Simulation summary

With SevenNet-l3i5 (machine-learned potential), we obtain for Li$_{16}$Sb$_{2}$N$_{8}$O (R$\bar{3}$, rhombohedral) a volume of 10.0 Å³ per atom.

With LDA, we obtain for MgZnGe2O4 (Cm) a mean electron effective mass of 0.70 electron masses.

Calculations on Sn$_{5}$Ge$_{2}$Si$_{3}$ (R3m, rhombohedral) (-1.5% uniaxial strain along [0001]) with PBEsol+SOC yield a calculated band gap of 0.00 eV.

With SevenNet-l3i5 (machine-learned potential), we obtain for Cd$_{3}$Zn$_{5}$S$_{8}$ (P3m1, trigonal) (remark: without LO-TO splitting) a highest zone-center phonon frequency of 314 cm⁻¹.

With r2SCAN, we obtain for Sn$_{2}$GeSiS$_{8}$ (Pmmm, orthorhombic) a calculated band gap of 0.00 eV.

Calculations on Co2NiAl6 (P-3m1) with LDA yield a formation energy of -0.38 eV per atom.

With HSE06, we obtain for Ba$_{2}$FeMoSe$_{6}$ (I4/m, tetragonal) (remark: doubtful) a net magnetic moment of 0.20 μB per atom.

With LDA, we obtain for Ta$_{2}$O$_{3}$Se (P3m1, trigonal) a volume of 13.8 Å³ per atom.